Mn3Si2Se6 (space group P-31c, #163) by r2SCAN shifted to the HSE06 gap → ordinary refractive index at 589 nm 2.95, nc(589 nm) 2.74
Cs2CoNbS4 (space group P-1, #2) by r2SCAN+rVV10 shifted to the HSE06 gap → refractive index n for 589 nm light polarised almost normal to the a–b plane 2.08, refractive index n at 22° from [100] (λ = 589 nm) 2.12, refractive index at 589 nm in a direction 40° from the b axis 2.50
strontium tantalum oxynitride (SrTaO2N) (space group Pc, #7) by r2SCAN shifted to the HSE06 gap → refractive index n at 22° from [100] (λ = 589 nm) 2.44, refractive index along the b axis at 589 nm 2.47, 589 nm refractive index for polarization 57° off the c-axis 2.66
scheelite lutetium niobate (space group I41/a, #88) by r2SCAN shifted to the HSE06 gap → ordinary refractive index at 589 nm 2.20, nc(589 nm) 2.10
C9H7CrNO3 (space group P-1, #2) by r2SCAN+rVV10 shifted to the HSE06 gap → refractive index n for 589 nm light polarised almost normal to the a–b plane 1.92, refractive index at 589 nm in a direction 14° from the b axis 2.00, refractive index n at 34° from [100] (λ = 589 nm) 2.10
Ba2La3Ti3NbO15 (space group P3c1) by r2SCAN shifted to the HSE06 gap → ordinary refractive index at 589 nm 2.28, nc(589 nm) 2.14
K2BaRuO4 (space group I-4m2, #119) by r2SCAN shifted to the HSE06 gap → ordinary refractive index at 589 nm 2.13, nc(589 nm) 1.72
RbTl2VCl6 (space group R-3, #148) by r2SCAN+U+rVV10 shifted to the HSE06 gap → ordinary refractive index at 589 nm 1.89, nc(589 nm) 1.91
KGaPu2Cl8 (space group P2/m) by r2SCAN+rVV10 shifted to the HSE06 gap → refractive index n at 38° from [100] (λ = 589 nm) 1.87, refractive index along the b axis at 589 nm 1.89, 589 nm refractive index for polarization 39° off the c-axis 1.89
C4H12Co2N2O8P2 (space group P-1, #2) by r2SCAN+U+rVV10 shifted to the HSE06 gap → refractive index at 589 nm in a direction 30° from the b axis 1.64, 589 nm refractive index for polarization 46° off the c-axis 1.66, refractive index n at 18° from [100] (λ = 589 nm) 1.67
AgAs3S5 (space group C2/m) by r2SCAN shifted to the HSE06 gap → 589 nm refractive index for polarization 32° off the c-axis 3.68, refractive index n at 40° from [100] (λ = 589 nm) 4.52, refractive index along the b axis at 589 nm 5.27
C12H12BrIO2 (space group P-1, #2) by r2SCAN+rVV10 shifted to the HSE06 gap → refractive index at 589 nm in a direction 16° from the b axis 1.61, refractive index n at 54° from [100] (λ = 589 nm) 1.78, refractive index n at 36° from [100] (λ = 589 nm) 1.97
CaPt(BO3)2 (space group R-3) by r2SCAN shifted to the HSE06 gap → ordinary refractive index at 589 nm 2.13, nc(589 nm) 1.91
BaNi3FeO8 (space group C2/m, #12) by r2SCAN+U shifted to the HSE06 gap → refractive index n for 589 nm light polarised almost normal to the a–b plane 2.14, refractive index along the b axis at 589 nm 2.73, refractive index n at 5° from [100] (λ = 589 nm) 2.74
Ca2BiHfO6 (space group R3, #146) by r2SCAN shifted to the HSE06 gap → ordinary refractive index at 589 nm 2.03, nc(589 nm) 1.91
CaBeZr2N4 (space group Cmcm, #63) by r2SCAN shifted to the HSE06 gap → refractive index at 589 nm for light polarized along a 3.34, refractive index along the b axis at 589 nm 2.97, nc(589 nm) 2.87